{"formula": "OsNd6Te2", "sg": "P-62m", "xc": "r2SCAN", "remark": "4f moments left out", "net moment [μB/atom]": 0.0}
{"formula": "RuInBa2O6", "sg": "P-3m1", "xc": "r2SCAN", "net moment [μB/atom]": 0.0}
{"formula": "In2HgO4", "sg": "Fd-3m", "xc": "r2SCAN", "net moment [μB/atom]": 0.0}
{"formula": "o-FeLuO3", "xc": "r2SCAN+U", "net moment [μB/atom]": 0.0, "lab value": "saturation moment per atom 0.0108 μB (orthoferrite, in a saturating field, weak ferromagnetic moment of canted antiferromagnet)"}
{"formula": "Sn3CdCu2S8", "sg": "R-3m", "xc": "r2SCAN", "net moment [μB/atom]": 0.0}
{"formula": "Zr6C2N", "sg": "P-3m1", "xc": "r2SCAN", "net moment [μB/atom]": 0.0}
{"formula": "Mo2Zr Laves phase", "xc": "r2SCAN", "net moment [μB/atom]": 0.0}
{"formula": "Sc4As3Se", "sg": "Cmmm", "xc": "PBEsol", "net moment [μB/atom]": 0.0}
{"formula": "RhSrGe3", "sg": "I4mm", "xc": "r2SCAN", "net moment [μB/atom]": 0.0}
{"formula": "BiKTe2", "sg": "R-3m", "xc": "PBEsol", "net moment [μB/atom]": 0.0}
{"formula": "BiSn4Sr3", "sg": "I4/mcm", "xc": "r2SCAN+rVV10", "net moment [μB/atom]": 0.0}
{"formula": "Sr4Ca3HgCo4P8O32", "sg": "P1", "xc": "r2SCAN+U", "net moment [μB/atom]": 0.0}
{"formula": "Pt5Pd5Ta2", "sg": "C2/m", "xc": "r2SCAN", "net moment [μB/atom]": 0.0}
{"formula": "InPb4Te5", "sg": "I4/mmm", "xc": "r2SCAN+rVV10", "net moment [μB/atom]": 0.0}
{"formula": "Bi23YGe2O40", "sg": "P1", "xc": "r2SCANh", "net moment [μB/atom]": 0.0}
{"formula": "V2InO5", "sg": "Cmcm", "xc": "r2SCAN", "remark": "the magnetic order is undecided", "net moment [μB/atom]": 0.4}
{"formula": "Sr7ZnTi12O32", "sg": "Cm", "xc": "HSE06", "net moment [μB/atom]": 0.0}
{"formula": "Ga20La11SbO48", "sg": "F222", "xc": "HSE06", "net moment [μB/atom]": 0.0}
{"formula": "InCo2Er", "sg": "Pmma", "xc": "r2SCAN", "remark": "4f moments left out; the magnetic order is undecided", "net moment [μB/atom]": 0.0}
{"formula": "RhNi2Mo", "sg": "Pmm2", "xc": "r2SCAN", "net moment [μB/atom]": 0.0}
{"formula": "BaNaGe", "sg": "Cmcm", "xc": "r2SCAN", "net moment [μB/atom]": 0.0}
{"formula": "HgCu2O4", "sg": "I41/a", "xc": "r2SCAN+rVV10", "net moment [μB/atom]": 0.0}
{"formula": "IrBa6O2", "sg": "C2/c", "xc": "r2SCAN+rVV10", "net moment [μB/atom]": 0.1}
{"formula": "Mo6InSe4S4", "sg": "P1", "xc": "r2SCAN+rVV10", "net moment [μB/atom]": 0.0}
{"formula": "strontium germanate (SrGeO3)", "sg": "Pm-3m", "xc": "r2SCANh", "net moment [μB/atom]": 0.0}
{"formula": "Ni2Hg2SF6", "sg": "Fd-3m", "xc": "r2SCAN", "net moment [μB/atom]": 0.0}
{"formula": "MoTi7Ni16O32", "sg": "P-43m", "xc": "HSE06", "remark": "the magnetic order is undecided", "net moment [μB/atom]": 0.5}
{"formula": "luzonite-type GaIn3As4", "sg": "P-43m", "xc": "r2SCAN+rVV10", "net moment [μB/atom]": 0.0}
{"formula": "Hf8Sn7O32C", "sg": "Fmmm", "xc": "r2SCANh", "net moment [μB/atom]": 0.0}
{"formula": "ZnCdGe2Sb4", "sg": "I-4", "xc": "r2SCAN", "net moment [μB/atom]": 0.0}
{"formula": "Ti3CaSr2O9", "sg": "P4/mmm", "xc": "r2SCAN", "net moment [μB/atom]": 0.0}
{"formula": "Ga7Bi24AsO48", "sg": "Cm", "xc": "r2SCANh", "net moment [μB/atom]": 0.0}